DFT results

Task: estimate the harmonic transition-state theory on RPBE//rev-vdW-DF2 result for Ir(CH2CHCH2)(CO)3(a) → Ir(CH2CHCH2)(CO)2(a) + CO(a) on the iridium (100) surface (remark: it probably has a faster way to split).
Answer: log10 of the forward rate constant in s⁻¹ (200 °C) 12.7, log10 of the forward rate constant in s⁻¹ (300 °C) 12.7, log10 of the forward rate constant in s⁻¹ (400 °C) 12.8, log10 of the backward rate constant in s⁻¹ (300 °C, per site at unit coverages) 6.2 and log10 of the reaction probability per collision from the gas (300 °C) 0.0

Task: estimate the harmonic transition-state theory on RPBE//rev-vdW-DF2 result for the reaction [CH3][N]1[Si]2[N]([CH3])[C]12[CH3]* → cyclo[C(CH3)(NCH3)N(CH3)Si]* on Ni/Si-terminated NiSi(010) (axes b < a < c) (remark: further bonds break past the saddle).
Answer: log10 of the forward rate constant in s⁻¹ (200 °C) 1.4, log10 of the forward rate constant in s⁻¹ (300 °C) 3.0 and log10 of the forward rate constant in s⁻¹ (400 °C) 4.1

Q: What does harmonic transition-state theory on r²SCAN+rVV10//rev-vdW-DF2 give for AlH(CH3)2I* + Cu* → Al(CH3)2I* + CuH* on θ-CuAl2(101) with mixed Al/Cu termination (remark: the same calculation in rev-vdW-DF2 missed its lab check on barriers; a bond is so stretched that an adsorbate may be little more than its pieces; further bonds break past the saddle)?
A: The log10 of the forward rate constant in s⁻¹ (200 °C, per site at unit coverages) is 8.4, the log10 of the forward rate constant in s⁻¹ (300 °C, per site at unit coverages) is 9.2 and the log10 of the forward rate constant in s⁻¹ (400 °C, per site at unit coverages) is 9.8.

Task: estimate the harmonic transition-state theory on RPBE//rev-vdW-DF2 result for the reaction Mo((CH3)3CN)2(N(CH3)2)2* → Mo((CH3)3CN)2(CH3NCH2)(N(CH3)2)* + H* on Mo(110) precovered with 9.1 CO per nm² (1.75 nm² cell) (remark: may be too fast, as any rise to the separated fragments isn't counted; the reactant is unbound in this method, so this means little).
Answer: log10 of the forward rate constant in s⁻¹ (200 °C) 10.9, log10 of the forward rate constant in s⁻¹ (300 °C) 11.4 and log10 of the forward rate constant in s⁻¹ (400 °C) 11.7

Task: estimate the harmonic transition-state theory on r²SCAN+rVV10//rev-vdW-DF2 result for *HCOOH → *HCOO + *H on Ru(0001) predosed with oxygen to 9.8 atoms nm⁻² (1.02 nm² cell) (remark: the same calculation in rev-vdW-DF2 missed its lab check on clean surfaces' barriers).
Answer: log10 of the forward rate constant in s⁻¹ (200 °C) 5.2, log10 of the forward rate constant in s⁻¹ (300 °C) 6.4, log10 of the forward rate constant in s⁻¹ (400 °C) 7.3 and log10 of the backward rate constant in s⁻¹ (300 °C, per site at unit coverages) 3.1

Task: estimate the harmonic transition-state theory on RPBE//rev-vdW-DF2 result for the reaction Zr(CH3NCH2)(N(CH3)2)3* → Zr(N(CH3)2)3* + CH3NCH2* on Al-terminated D023-ZrAl3(110).
Answer: log10 of the forward rate constant in s⁻¹ (200 °C) 1.9, log10 of the forward rate constant in s⁻¹ (300 °C) 3.8, log10 of the forward rate constant in s⁻¹ (400 °C) 5.0 and log10 of the backward rate constant in s⁻¹ (300 °C, per site at unit coverages) 3.6

Task: estimate the harmonic transition-state theory on rev-vdW-DF2 result for the reaction AlH2Cl* → AlH2* + Cl* on Al/Cu-terminated η2-CuAl(001) (axes b < c < a) (remark: this method missed its lab check on barriers).
Answer: log10 of the forward rate constant in s⁻¹ (200 °C) 9.7, log10 of the forward rate constant in s⁻¹ (300 °C) 10.1, log10 of the forward rate constant in s⁻¹ (400 °C) 10.4, log10 of the backward rate constant in s⁻¹ (300 °C, per site at unit coverages) 10.0 and log10 of the reaction probability per collision from the gas (300 °C) 0.0

Q: What does harmonic transition-state theory on rev-vdW-DF2 give for I transfer from adsorbed CH3CH2I to the surface, leaving adsorbed C2H5, on Rh(111) already bearing 1.9 MeCp ligands per square nanometer (1.57 nm² cell) (remark: this method missed its lab check on clean surfaces' barriers)?
A: The log10 of the forward rate constant in s⁻¹ (200 °C) is 9.7, the log10 of the forward rate constant in s⁻¹ (300 °C) is 10.3, the log10 of the forward rate constant in s⁻¹ (400 °C) is 10.7 and the log10 of the backward rate constant in s⁻¹ (300 °C, per site at unit coverages) is -1.1.

Q: What does harmonic transition-state theory on optB88-vdW//rev-vdW-DF2 give for the reaction Ru(chd)(CO)3* → Ru(CO)3* + chd* on Al-terminated RuAl(100) precovered with 22.3 Ru per nm² (1.61 nm² cell, chd: 1,3-cyclohexadiene) (remark: the same calculation in rev-vdW-DF2 missed its lab check on clean surfaces' barriers; the surface itself rearranges; the layer rearranges into a higher form than its reference, and a lower one may exist; an adsorbate's ring lies on the surface, and has nearly left its metal; it may split as it lands; the barrier may be too high, as the path starts above the reactants' lowest state; the program warned about an electronic state; the search may have missed a lower arrangement of the layer; may be too fast, as any rise to the separated fragments isn't counted)?
A: The log10 of the forward rate constant in s⁻¹ (200 °C) is 8.9, the log10 of the forward rate constant in s⁻¹ (300 °C) is 9.6 and the log10 of the forward rate constant in s⁻¹ (400 °C) is 10.2.

Q: What does harmonic transition-state theory on optB88-vdW//rev-vdW-DF2 give for SiH2Cl2* dissociation into SiH2Cl* and Cl* on Si-terminated CoSi2(111) with 5.4 preadsorbed Co atoms per nm² (1.12 nm² cell) (remark: the same calculation in rev-vdW-DF2 missed its lab check on clean surfaces' barriers; an adsorbed state may be short-lived; it may split as it lands; the barrier may be far too high, as the path may not begin at the reactant's lowest pose; the program warned about an electronic state)?
A: The log10 of the forward rate constant in s⁻¹ (200 °C) is -5.9, the log10 of the forward rate constant in s⁻¹ (300 °C) is -2.7 and the log10 of the forward rate constant in s⁻¹ (400 °C) is -0.4.

Task: estimate the harmonic transition-state theory on r²SCAN+rVV10//rev-vdW-DF2 result for SiH2Cl2* → SiHCl2* + H* on Si-terminated C54-TiSi2(111) with 15.4 F/nm² preadsorbed (1.36 nm² cell) (remark: the same calculation in rev-vdW-DF2 missed its lab check on clean surfaces' barriers; the surface itself rearranges; the layer rearranges into a lower form than its reference; the layer has a lower arrangement that the search missed; counts from the reactant's rearranged layer; may include a further rebuilding of the surface; may be too fast, as any rise to the separated fragments isn't counted).
Answer: log10 of the forward rate constant in s⁻¹ (200 °C) -2.6, log10 of the forward rate constant in s⁻¹ (300 °C) 0.0 and log10 of the forward rate constant in s⁻¹ (400 °C) 1.8

Task: estimate the harmonic transition-state theory on rev-vdW-DF2 result for the reaction CH3CH(CH2)OH* → CH3C(CH2)OH* + H* on Pt(111) (remark: this method missed its lab check on barriers).
Answer: log10 of the forward rate constant in s⁻¹ (200 °C) 11.5, log10 of the forward rate constant in s⁻¹ (300 °C) 11.9, log10 of the forward rate constant in s⁻¹ (400 °C) 12.1 and log10 of the backward rate constant in s⁻¹ (300 °C, per site at unit coverages) 7.1